[HSE06@PBE] Sn5S3Se7 in P3m1, +1.5% biaxial strain in the (0001) plane: theoretical min. direct gap = 1.648 eV
[DFT-r2SCAN] Ni6OF11 in Amm2, no. 38: net magnetic moment μ = 0.06 μ_B/atom